DFT results

Q: What does DFT-PBEsol give for a Pt_In center in wolframite-type InTaO4 (12.5% Pt)?
A: The M_tot per cell is 1 μ_B and the maximum atom-resolved spin moment is 0.502 μ_B.